Simulation summary

## Ir (Fm-3m), free-standing 2.31 nm thick (100) film, 12 atomic layers, 300 K, current along [011]
PBEsol + non-self-consistent spin-orbit coupling on rescaled r2SCAN geometries results
remark: not checked against measurements
ballistic conductance per width (Fermi level shifted by -0.2 eV): 42.8 G₀/nm
ballistic conductance per width (Fermi level shifted by -0.1 eV): 42.5 G₀/nm
ballistic conductance per width (Fermi level shifted by +0.1 eV): 44.3 G₀/nm
ballistic conductance per width (Fermi level shifted by +0.2 eV): 44.0 G₀/nm